Simulation summary

formula  space group  system  method  remark  result
monoclinic zirconia  -  Y–H complex (Y_Zr–H_i), charge +1, spin 1/2, about C1 symmetry, nucleus: Y with 7 O at 2.16 to 2.47 Å, part of the defect, 2.47 Å from the atom with the most spin  HSE  a lower, rearranged state exists; the isotropic part lacks core polarization  smallest-magnitude principal value of the ⁸⁹Y hyperfine tensor 1.32 MHz; ⁸⁹Y principal hyperfine coupling constant (intermediate in magnitude) 1.38 MHz; largest-magnitude principal value of the ⁸⁹Y hyperfine tensor -4.55 MHz
clean α-Al2O3(0001) surface  -  ordered monolayer of the phosphonic acid C7H9O3P (R-PO(OH)2 → RPO3H* + H*, R = benzyl, H* on a surface anion)  r²SCAN+rVV10 on rev-vdW-DF2 geometries  not checked against measurements; a small difference, which magnifies errors; at one density or more, protons moved, so the layer isn't quite the equation's product; at one density or more, the molecules pull a cation off the surface, and may etch it; at one density or more, includes a rearrangement of the surface  ΔE_rxn per additional molecule for a coverage change from 3.41 to 5.11 nm⁻² (exothermic if negative) -2.7 eV
Ge(110) covered by 1 ML F (one per top Ge atom)  -  etch step (*Ge)(*GeF)2GeF + MeOH(g) → (*Ge)(*GeF)2Ge(OCH3) + HF(g) (MeOH replacing F), surface unit cell of 1.36 nm²  transition-state theory on r²SCAN+rVV10  this method missed its lab check on barriers; the products lie above the transition state  base-10 logarithm of the forward rate per unoccupied site in s⁻¹, from the gas at 1 Torr, 250 °C 1.8; base-10 logarithm of the forward rate per unoccupied site in s⁻¹, from the gas at 1 Torr, 600 °C 1.6; log10 of the first-order rate constant in s⁻¹ for reaction of the adsorbed reactant at 25 °C 2.2; log10 of the first-order rate constant in s⁻¹ for reaction of the adsorbed reactant at 250 °C 6.5; log10 of the first-order rate constant in s⁻¹ for reaction of the adsorbed reactant at 600 °C 8.7
Ta  Im-3m  Pd migration by the vacancy mechanism, path: the lowest for long-range travel, on Ta's site, paired with a vacancy of Ta  GGA-PBEsol  this method missed its lab check  migration barrier at a hydrostatic volumetric strain of -1.5% 1.446 eV; migration barrier at a hydrostatic volumetric strain of +1.5% 1.377 eV; diffusion barrier with -2% equibiaxial strain applied in the (110) plane (most favourable orientation) 1.387 eV; diffusion barrier with +2% equibiaxial strain applied in the (110) plane (most favourable orientation) 1.297 eV; minimum hopping barrier among orientations at ε = -1% under uniaxial stress σ ∥ [100] 1.422 eV; minimum hopping barrier among orientations at ε = +1% under uniaxial stress σ ∥ [100] 1.414 eV
silanol-terminated SiO2(101) in the α-cristobalite structure, αOH = 4.9 OH/nm² (single silanols only)  -  reaction O-ZnMe* + O3 → O-Zn(OOOMe)* (oxidant's insertion; following O-H* + ZnMe2 → O-ZnMe* + CH4; the grafted Zn is bonded to one O of the surface), surface cell area 1.63 nm²  r²SCAN+rVV10  -  ΔZPE of the transition state relative to the separated reactants 0.00 eV; ZPE(product) − ZPE(separated reactants) 0.17 eV
Σ7 (321) symmetric tilt boundary about [-111] in CsCl-type RuAl with manganese in place of ruthenium  -  3.0 at/nm² of solute  r²SCAN + Landauer transport  this method missed its lab check on pure metals' clean boundaries; what a magnetic solute adds depends strongly on the functional; may not be converged  RA_doped − RA_clean 0.29 fΩ m²; specific resistance 1.41 fΩ m²; average reflection probability R 65.8 %; Landauer conductance per unit area 0.4677 ×10¹⁵ S/m²
precursor complex in the gas-phase ligand metathesis of RuCl4 with SiH(CH3)3 giving RuHCl3 and SiCl(CH3)3  -  calculated as a singlet  PBE0-D3(BJ)//ωB97X-D3(BJ)  not checked against measurements; a ground state's spin is unsure  enthalpy minus the summed enthalpies of the isolated reactants, all at 298 K -52.2 kJ mol⁻¹
the aqueous cleavage of the Si-Ge bond of Si(OH)-Ge at a corner of a ten-atom cage cut from silicon and capped with H, as on a (111) face, with Si elsewhere (a cluster model of SiGe) by HF2⁻  -  3 further explicit waters, etchant at 1 mol/L, associative path  ωB97M-V/C-PCM//B3LYP-D4  this method missed its lab check  Gibbs free energy of the reactant complex relative to the separated reactants at 25 °C 23.5 kJ mol⁻¹; Gibbs free energy of the first transition state (Si-F bond formation) relative to the separated reactants at 25 °C 45.0 kJ mol⁻¹; Gibbs free energy at 25 °C of adduct intermediate Int1 referenced to the infinitely separated reactants 31.1 kJ mol⁻¹; relative free energy of the bond-cleaved second intermediate bearing a new group on its center (25 °C, sum of isolated reactants set to zero) 30.9 kJ mol⁻¹; free energy of the third activated complex (H transfer) relative to the sum of the individual reactant free energies at 25 °C 51.3 kJ mol⁻¹; ΔG(separated reactants → product complex) at 25 °C -30.4 kJ mol⁻¹
beta-gallium oxide  -  Sn–vacancy complex (Sn_Ga–V_Ga), charge 0, spin 1, on the Ga site with 4 O at a mean 1.84 Å and the Ga site with 4 O at a mean 1.84 Å, about C2h symmetry  HSE  -  total spin population on the Ga atoms -0.03 electrons; total spin population on the O atoms 2.03 electrons; total spin population on the Sn atoms 0.00 electrons
pre-reaction complex of the gas-phase protolysis Ti(OH)3I + H2O → Ti(OH)4 + HI  -  calculated as a singlet  r²SCAN-D4//ωB97X-D3(BJ)  not checked against measurements  enthalpy minus the summed enthalpies of the isolated reactants, all at 298 K -40.6 kJ mol⁻¹
Al2O3/GaN(0001)  -  Al atom (bonded to 4 O at 1.76 to 1.81 Å; 2.3 Å from the defect's centre; 4.7 Å into the amorphous Al2O3 from the interface at the Ga face (0001) of GaN) at interstitial H (charge +1; 2.6 Å into the amorphous Al2O3 from the interface at the Ga face (0001) of GaN) in a stack  PBEsol ΔSCF on HSE06 geometries  atoms' shifts narrowly missed their lab check; one small model of the interface; the glass has partly ordered; the frozen core made Al's shifts 12% off in test molecules  ΔEB(Al 2p) referenced to the average line position inside the a-Al2O3 layer without the defect 0.65 eV; Al 2p binding energy shift due to initial-state effects, relative to the line averaged over the interior of the amorphous Al2O3 before the defect is introduced 0.58 eV; Al 2p binding energy shift arising from final-state effects, relative to the average line inside the amorphous Al2O3 in the absence of the defect 0.07 eV
monoclinic hafnium oxide  -  Ba–Cu complex (Ba_Hf–Cu_i), charge 0, spin 1/2, about C1 symmetry, nucleus: O with 1 Cu at 1.93 Å and 3 Hf at 2.11 to 2.22 Å, 1.93 Å from the atom with the most spin  PBEsol on HSE06 geometries  -  isotropic part of the ¹⁷O hyperfine tensor -34.3 MHz; A_dip(¹⁷O) (A∥ = A_iso + 2A_dip) -19.2 MHz; CQ(¹⁷O) -3.56 MHz; spin density integrated over the atom's Voronoi cell 0.115 electrons
wurtzite aluminum nitride  -  Zn–vacancy complex (Zn_Al–V_Al), charge 0, spin 1, about Cs symmetry, nucleus: N with 3 Al at 1.89 Å, with the most spin  HSE  the ground state is unsure; may be spin-contaminated  ¹⁴N isotropic hyperfine coupling constant 13.1 MHz; nitrogen-14 anisotropic hyperfine parameter (A∥ − a)/2 19.0 MHz; ¹⁴N nuclear quadrupole coupling constant 5.78 MHz; asymmetry parameter η 0.00; spin density integrated over the atom's Voronoi cell 0.860 electrons; site-projected net spin of s character (PAW sphere) 0.020 electrons
reaction Hf(N(CH3)2)Cp(NH)* → Hf(N(CH3)2)CpN* + H* on Hf/N-terminated HfN(100)  -  -  harmonic transition-state theory on RPBE//rev-vdW-DF2  the barrier may be too low, as DFT didn't follow the whole path  base-10 logarithm of the forward reaction rate constant in s⁻¹ at 200 °C -3.0; base-10 logarithm of the forward reaction rate constant in s⁻¹ at 300 °C -0.2; base-10 logarithm of the forward reaction rate constant in s⁻¹ at 400 °C 1.8; log10 of the backward rate constant in site⁻¹ s⁻¹ at 300 °C and unit coverages 1.4
clean C54 TiSi2(001) surface  -  Cl atom (in Cl2MoO; bonded to Mo, and to Ti of the surface; Cl-Mo 2.41 Å, Cl-surface Ti 2.46 Å) of reacted MoOCl4 (split into Cl2Mo (on Si and Ti), O (on Si and Ti) and 2 × Cl (on Ti)), adsorbed at an areal density of 0.64/nm²  r²SCAN on r²SCAN+rVV10 geometries  the thin slab distorts; the surface is metastable, as it has a lower form; other products may be lower  net Bader charge of the chlorine atom in the ground state -0.64 e; Bader charge of Cl with the core hole (hole charge included) -0.07 e; number of electrons gained by the adsorbate on core-hole formation from Bader analysis, which overestimates the charge transfer 0.66
monoclinic CoGe  C2/m  -  PBEsol + Boltzmann transport  the same calculation in r2SCAN missed its lab check  phonon-limited resistivity at 373 K, xx component, along a 63.4 μΩ cm; yy component of the phonon-limited resistivity tensor at T = 373 K, b direction 8.51 μΩ cm; phonon-limited resistivity at 373 K, zz component 52.8 μΩ cm; off-diagonal xz component of the phonon-limited resistivity tensor at 373 K 0.967 μΩ cm; phonon-limited electrical resistivity at 373 K, averaged over directions 19.7 μΩ cm